Computed values

r2SCAN meta-GGA predicts that AsCu₂PSi₂Zr₂ (P4mm, #99) has an average interband ε₂ between 800 and 2500 nm of 25.
r2SCAN+rVV10 gives La₄SbTe₇ (P4̄m2, #115) an average interband ε₂ between 800 and 2500 nm of 3.2.
r2SCAN meta-GGA gives Ca2Au3Si (Cm) an average interband ε₂ between 800 and 2500 nm of 29.
r2SCAN meta-GGA predicts that NiAuSe2 (R-3m) has an average interband ε₂ between 800 and 2500 nm of 14.